First-principles data

Mg2SSe in P-4m2 | DFT-PBEsol | lowest optical phonon at the zone centre (negative if imaginary) 96.65 cm⁻¹ | mean lattice thermal conductivity at 300 K 15.59 W/(m K) | lattice thermal conductivity across the c axis at 300 K 16.80 W/(m K) | lattice thermal conductivity along the c axis at 300 K 13.17 W/(m K) | mean lattice thermal conductivity at 300 K with a single isotope of each element 16.52 W/(m K)
AlCu2Pt in P-3m1 | DFT-PBEsol | computed band gap 0.00 eV